Calculated properties

## beta-Ga2O3, N(i) center, μ_tot(q = +3) = 0 μB, μ_tot(q = +2) = 1 μB, q = +3 in a metastable atomic configuration
DD-r²SCAN results
remark: the same atoms are lower as another defect
charge-state transition level (3+/2+) referenced to the VBM: 1.73 eV
charge-state transition level (3+/2+) under the CBM: 3.81 eV

## delta-TiN, V(Ti) center
PBEsol results
remark: not checked against measurements
ΔE_f at a hydrostatic volume change ΔV/V_0 = -1.5%: -92 meV
ΔE_f at a hydrostatic volume change ΔV/V_0 = +1.5%: 81 meV
ΔE_f at -2% biaxial strain in the (001) plane: -249 meV
ΔE_f at +2% biaxial strain in the (001) plane: 131 meV
strain-induced shift in formation energy, uniaxial stress along [100], ε = -1%: -44 meV
strain-induced shift in formation energy, uniaxial stress along [100], ε = +1%: 32 meV

## the gas-phase dissociative electron attachment e⁻ + Ti(OMe)3 → Ti(OMe)2⁻ + OCH3
B2GP-PLYP-D3(BJ)//ωB97X-D3(BJ) results
remark: not checked against measurements; spin-contaminated
thermochemical threshold at 0 K: 4.25 eV

## clean Rh(111) surface, C atom (bonded to O and 2 C, and to Rh of the surface; C-O 1.37 Å, C-C 1.47 to 1.52 Å, C-surface Rh 2.12 Å) of intact adsorbed hexafluoroacetylacetone (enol), at a coverage of 1.01/nm²
RPBE ΔSCF on r²SCAN+rVV10 geometries results
remark: its lab check passed, but had no case like this
E_B(C 1s) (E_F = 0, calibrated to one experimental line): 285.36 eV

## HF-mediated Si–N bond cleavage in the Si(NH2)2F-NHSiH3 cluster model of SiN_x in water, associative pathway, 6 additional explicit waters, etchant concentration 1 mol/L
ωB97M-V/SMD//B3LYP-D4 results
remark: this method missed its lab check; probably overstates the barrier, as another protonated group would leave first; ωB97M-V's Si-N barriers are far below those from measured etch rates
maximum Gibbs energy rise from the reactants or any minimum to a later transition state at 25 °C: 53.0 kJ/mol
decadic logarithm of the Eyring–Polanyi rate per bond in s⁻¹ at 25 °C with etchant at 1 mol dm⁻³: 3.5

## wurtzite ZnO, N(O)–Zn(i) center, charge +1, atom: N with 5 Zn at 1.94 to 2.03 Å, part of the defect
r²SCAN ΔSCF results
remark: such values missed their lab check
N 1s core-level shift with respect to N_O in the -1 charge state: 1.82 eV
initial-state contribution to the N 1s core-level shift relative to substitutional N on the O site in charge state -1: 1.83 eV
final-state relaxation contribution to the N 1s BE shift (reference: N on the O sublattice at charge -1): -0.01 eV

## α-Al2O3 (surface orientation (0001), no adsorbates), ordered monolayer of the thiol C10H5F17S (R-SH → RS* + H*, R = 1H,1H,2H,2H-perfluorodecyl, H* on a surface anion), grafting density 2.56 molecules/nm², 1 per simulation cell
optB88-vdW on rev-vdW-DF2 geometries results
remark: this kind of calculation missed its lab check; such changes were mostly too negative
work function shift ΔΦ on coating (vacuum-level step, excluding band bending): 0.09 eV

## the reaction RuHF4* → RuF4* + H* on Ru(0001)
RPBE//rev-vdW-DF2 results
remark: this method puts whole depositions too far uphill
reaction energy with each species adsorbed separately: -0.23 eV

## the gas-phase dissociative electron attachment e⁻ + SiOFBr → SiOF + Br⁻
ωB97M-V//ωB97X-D3(BJ) results
remark: not checked against measurements
thermochemical threshold at 0 K: 0.39 eV

## rock-salt MgO supercell with 1 of its 16 Mg atoms replaced by Be, (111) film coherently strained to NbN, space group Cm
r²SCAN+rVV10 results
remark: not checked against measurements
O character of the VBM: 0.98
fractional contribution of oxygen to the conduction band edge: 0.50
fractional contribution of magnesium to the conduction band edge: 0.46
fractional contribution of beryllium to the conduction band edge: 0.05

## InGaZnO4 (amorphous, quench rate = 270 K/ps), In atom (neighbours O at 2.04, 2.10, 2.15, 2.19 and 2.27 Å; nearest metal Ga at 3.21 Å), undefected host, quenched structure no. 3
LAK ΔSCF on r²SCAN geometries results
remark: not checked against measurements; a learned potential made the glass
In 3d binding energy relative to the average for indium in the defect-free film: 0.48 eV

## pristine C54-TiSi2(001), reaction RuCp2 → C10H9Ru* + H* (by C-H scission, with further changes of bonds; RuCp2 = bis(cyclopentadienyl)ruthenium), supercell area of 1.57 nm²
r²SCAN+rVV10 results
remark: other bonds change too; the slab has a lower form
d_TS(C–H) of the bond cleaved in the reaction: 1.51 Å
lower bound on the imaginary frequency along the reaction coordinate at the transition state: 990 1/cm
ΔE_ZPE of the transition state with respect to the isolated reactants: -0.18 eV